DFT results

formula & symmetry & method & remark & formation enthalpy [eV/atom] \\
\hline
Ti3Ta2NbCu3Ru3 & Cmm2 & DFT-r2SCAN & - & -0.28 \\
AlAsIn$_{3}$Sb$_{3}$ & No. 156 & r2SCAN+SOC & - & -0.26 \\
P$_{2}$V & No. 12 & SCAN & doubtful: it includes the strain energy of another functional's geometry & -0.66 \\
BaLaZn$_{4}$ & No. 191 & rev-vdW-DF2 & - & -0.32 \\